C4H9N5 (C2/c) (-1.5% biaxial strain in the (001) plane, other dimensions held) was studied in HSE06+D3, where its computed smallest direct gap equals 6.958 eV, its energy relative to the unstrained cell equals 1.019 meV/atom and its mean in-plane stress, positive in tension equals -0.740 GPa.
Within DFT-r2SCAN, Eu2Au4GaGe3 (P-4m2) is found to have a net magnetic moment of 1.37 μB per atom.
Within BEEF-vdW, Sc3Hf3MnTeSe (P-6) (spins alternating (10-10) planes) is found to have a density of states within about 0.4 eV of the Fermi level of 0.864 states/eV per atom and a largest spin moment on one atom of 0.000 μB.
HfAlGe (Cmcm) was studied in DFT-PBEsol, where its volume equals 17.4 Å³ per atom.